Formula	Space group	System	Method	Remark	Result	measured
Bi5Pt2(100) slab	#15	-	r2SCAN+rVV10	-	work function φ 4.2 eV	-
NaYPO4F	#12	-	HSE06	-	computed Eg 7.5 eV	-
Ti2CN	R-3m	(10-14) surface	r2SCAN	on (10−14), N next to Ti, H to C	final-state energy for NH3 dissociation onto adjacent sites (r2SCAN) 0.06 eV	-
ZrNiIr	Imma	(013) surface, no spin	r2SCAN	-	surface energy per unit area 2.3 J m⁻²	-
Pt2BaP3	#14	-	HSE06	-	computed Eg^dir 0.87 eV; computed band gap with SOC 0.46 eV	-
Hg3Te2S	Cc	-	r2SCAN+rVV10	-	ΔEf -0.2 eV atom⁻¹	-
BiSmS3	#62	-	r2SCAN+rVV10	4f moments left out	magnetic moment per atom 0.0 μB/atom	-
V2GeC	#194	-	r2SCAN	-	calculated density 6.60 g cm⁻³; energy above the lowest-energy combination of other phases -20 meV/atom; cohesive energy 5.75 eV atom⁻¹; Fermi-level density of states 0.62 per eV per atom	density 6.49 g/cm³ (theoretical density from lattice parameters)
NiLaSrO4	#107	-	r2SCAN	-	magnetic moment per atom 0.0 μB/atom	-
PdRb2F5	#123	-	r2SCAN+rVV10	-	mean atomic volume 19 Å3/atom	-
Ni7PdSi8	P-1	dilute As solute	r2SCAN	-	arsenic heat of solution 0.59 eV; As solution enthalpy at saturation 0.73 eV; misfit volume of As 3.5 Å^3; change in heat of solution ΔH_sol on going from the elemental reference to saturation 0.14 eV	-
TaMnLaSrO6	#7	-	r2SCAN	-	magnetic moment per atom 0.0 μB/atom	-
α-Ta2C	P-3m1	(0001) surface	the study of adsorption in BEEF-vdW (on RPBE's structures)	-	BEEF-vdW error estimate for E_ads(O) 0.30 eV	-
LiTeBr4(111) slab	#66	-	the study of adsorption in HSE06 (starting from r2SCAN+rVV10's structures)	-	CO adsorption energy (HSE06) -0.16 eV	-
SnAu2CdTe2Se2	#5	-	derived from a search for surface states (r2SCAN+rVV10)	-	surface-to-bulk band gap ratio (semilocal DFT) 93 %	-
Ta5Rh	C2/m	interstitial C	r2SCAN	-	C–host binding energy for a single guest atom 0.55 eV; change in cell volume induced by one extra carbon atom 8.5 Å^3; change in total magnetic moment of the cell on adding one C atom 0.00 Bohr magnetons	-